First-principles data

Task: estimate the r2SCAN result for hexagonal CaNb3S6 [#182].
Answer: field gradient Vzz (Ca) -2.76 ×10²¹ V/m², field gradient's asymmetry (Ca) 0.00, quadrupole coupling size (Ca) 2.73 MHz, highest NQR line (Ca) 0.584 MHz, field gradient Vzz (S) -2.47 ×10²¹ V/m² and field gradient's asymmetry (S) 0.43

Task: estimate the r2SCAN+U+rVV10 result for trigonal KFeRhCl6 [#149].
Answer: magnetic moment 0.4 μB/atom

Q: What does r2SCAN+rVV10 give for triclinic RbNpH2Cl8 [#2]?
A: The largest spin moment within a sphere is 2.14 μB.

Q: What does r2SCAN give for VIrZn2 [F-43m]?
A: The nearest neighbours (Ir–Zn) is 2.60 Å and the nearest neighbours (V–Zn) is 2.60 Å.